crystal	theory	remark	result
the gas-phase reaction SiMe3(SMe) → SiMe3 + SMe	a collision-limit estimate on ωB97M-V//PBE0-D3(BJ)	not checked against measurements	common logarithm of an upper bound on the high-pressure-limit rate constant in s⁻¹ at 200 °C -23.5; common logarithm of an upper bound on the high-pressure-limit rate constant in s⁻¹ at 300 °C -16.2; common logarithm of an upper bound on the high-pressure-limit rate constant in s⁻¹ at 400 °C -11.0
gas-phase reaction SnCl3(NEtMe) → SnCl2(NEtMe) + Cl	a collision-limit estimate on ωB97M-V//PBE0-D3(BJ)	not checked against measurements	common logarithm of an upper bound on the high-pressure-limit rate constant in s⁻¹ at 200 °C -18.4; common logarithm of an upper bound on the high-pressure-limit rate constant in s⁻¹ at 300 °C -12.1; common logarithm of an upper bound on the high-pressure-limit rate constant in s⁻¹ at 400 °C -7.7
gas-phase reaction GaF3(NH3) → GaF3 + NH3	a collision-limit estimate on ωB97M(2)//PBE0-D3(BJ)	not checked against measurements	common logarithm of an upper bound on the high-pressure-limit rate constant in s⁻¹ at 200 °C 0.3; common logarithm of an upper bound on the high-pressure-limit rate constant in s⁻¹ at 300 °C 3.2; common logarithm of an upper bound on the high-pressure-limit rate constant in s⁻¹ at 400 °C 5.2
gas-phase reaction TiF3(OH) → TiF2(OH) + F	a collision-limit estimate on r2SCAN-D4//PBE0-D3(BJ)	not checked against measurements	common logarithm of an upper bound on the high-pressure-limit rate constant in s⁻¹ at 200 °C -47.1; common logarithm of an upper bound on the high-pressure-limit rate constant in s⁻¹ at 300 °C -35.9; common logarithm of an upper bound on the high-pressure-limit rate constant in s⁻¹ at 400 °C -28.0
gas-phase reaction ZrEt4 → ZrEt3 + Et	a collision-limit estimate on r2SCAN-D4//PBE0-D3(BJ)	not checked against measurements	common logarithm of an upper bound on the high-pressure-limit rate constant in s⁻¹ at 200 °C -9.4; common logarithm of an upper bound on the high-pressure-limit rate constant in s⁻¹ at 300 °C -4.4; common logarithm of an upper bound on the high-pressure-limit rate constant in s⁻¹ at 400 °C -0.8
gas-phase reaction Sb(iBu)3 → Sb(iBu)2 + iBu	a collision-limit estimate on r2SCAN-D4//PBE0-D3(BJ)	not checked against measurements	common logarithm of an upper bound on the high-pressure-limit rate constant in s⁻¹ at 200 °C -2.8; common logarithm of an upper bound on the high-pressure-limit rate constant in s⁻¹ at 300 °C 1.3; common logarithm of an upper bound on the high-pressure-limit rate constant in s⁻¹ at 400 °C 4.3
gas-phase reaction Pt(CO)3(PEt3) → Pt(CO)2(PEt3) + CO	a collision-limit estimate on ωB97M-V//PBE0-D3(BJ)	not checked against measurements; at the collision or kT/h limit	common logarithm of an upper bound on the high-pressure-limit rate constant in s⁻¹ at 300 °C 13.1; common logarithm of an upper bound on the high-pressure-limit rate constant in s⁻¹ at 400 °C 13.1
gas-phase reaction SiF(OH)3 → SiF(OH)2 + OH	a collision-limit estimate on CCSD(T)//PBE0-D3(BJ)	not checked against measurements	common logarithm of an upper bound on the high-pressure-limit rate constant in s⁻¹ at 200 °C -45.2; common logarithm of an upper bound on the high-pressure-limit rate constant in s⁻¹ at 300 °C -34.1; common logarithm of an upper bound on the high-pressure-limit rate constant in s⁻¹ at 400 °C -26.4